First-principles data

Compound; Symmetry; System; Theory; Remark; Result
ordered K0.25Rb0.75MgBi; I4mm, #107; -; PBEsol+D3(BJ); doubtful: it includes the strain energy of another functional's geometry; energy of mixing from RbMgBi and KMgBi in the P4/nmm structure 1.659 meV/atom
ordered AgSn0.5Ge0.5Br3; R3, #146; -; r2SCAN+SOC; doubtful; hole mass (harmonic mean over directions) 1.469 m_e
Y3CuAl5; P-62m; -; GGA-PBEsol; -; "elastic constant C33 134.5 GPa; elastic constant C44 86.22 GPa; Poisson's ratio (Hill average) 0.222; longitudinal speed of sound in a polycrystal 6.074 km/s; transverse speed of sound in a polycrystal 3.631 km/s; elastic Debye temperature 442.1 K"
ordered In0.5Ga0.5S; R3m, #160; -3% (0001) biaxial strain; rev-vdW-DF2; -; "energy relative to the unstrained cell 15.35 meV/atom; mean in-plane stress, positive in tension -3.566 GPa"
ordered In0.25Ga0.25Al0.5Sb; I-4, #82; -; PET-MAD-S 1.6 (machine-learned potential); -; formation energy -0.24 eV/atom
NbRuMo4; Cmm2; -; HSE; -; "density of states within about 0.2 eV of the Fermi level 0.489 states/eV per atom; spin polarisation near the Fermi level 4.57 %; largest spin moment on one atom 1.324 μB"
ZnAgY4; P4/mmm, #123; -; HSE; -; calculated band gap 0.00 eV
CuRhZrSc; F-43m, #216; -; HISS; -; calculated band gap 0.00 eV
PtSn2S3Se3; P3m1, #156; uniaxial strain ε = +2.4% along [0001]; r2SCAN+D3(BJ); -; lowest optical phonon at the zone centre (negative if imaginary) 17.40 cm⁻¹
lead diselenide; I4/mcm, #140; +0.75% (001) biaxial strain; GGA-PBEsol; -; "energy relative to the unstrained cell 0.814 meV/atom; mean in-plane stress, positive in tension 0.662 GPa"
ZnIr2Zr; P4/mmm, #123; -; r²SCAN; -; "lattice constant a 4.171 Å; lattice constant c 3.565 Å; density 14.49 g/cm³; mean distance to the nearest neighbour 2.743 Å; shortest distance from Zr to its first shell of neighbours 2.743 Å; longest distance from Zr to its first shell of neighbours 2.949 Å"
Bi2Au2O2SSe; P4mm, #99; -; rev-vdW-DF2; doubtful: it includes the strain energy of another functional's geometry; formation energy -0.63 eV/atom